We ran revPBE on V2MoB6 (space group R-3m) (remark: doubtful: it includes the strain energy of another functional's geometry) and found that its energy of mixing from VB2 and MoB2 in the P6/mmm structure is -3.371 meV/atom.